{"compound": "Cd2P2O7", "space_group": "P-1", "method": "r²SCAN", "κ_lat along the a axis at 300 K from the phonon Boltzmann equation in r2SCAN [W/(m K)]": 2.17, "b-axis lattice thermal conductivity at 300 K from the Boltzmann transport equation with r2SCAN [W/(m K)]": 1.51, "c-axis κ_lat at 300 K from first-principles Boltzmann transport (r²SCAN) [W/(m K)]": 1.64, "Λ at κ_cum/κ_L = 0.5 (r2SCAN phonon BTE, 300 K) [nm]": 10.0, "average lattice thermal conductivity κ_L at 300 K without isotope scattering (Boltzmann transport equation, r2SCAN) [W/(m K)]": 1.77, "τ_4ph⁻¹/τ_tot⁻¹ for heat-carrying modes (r2SCAN-BTE, T = 300 K) [%]": 15.0}